Computed values

r2SCAN+rVV10 predicts that the reaction B-O + HCl → B-Cl + H-O of one molecule with one B-O bond in BSG (Si30B8O72, B:Si = 4:15) (pre-reactive complex at a 1.36 Å bond chosen as representative, in a 149° B–O–Si bridge, with 3 O on the attacked B and 1 B + 1 Si on the leaving O) (remark: the glass is a bond-switching model) has a distance of the departing oxygen atom from the attacked boron atom of 1.36 Å, a separation between the B under attack and the incoming molecule's Cl of 3.30 Å, a Cl(molecule)–H(transferred) distance of 1.29 Å and a distance d(O–H) between the leaving and transferred atoms of 3.80 Å.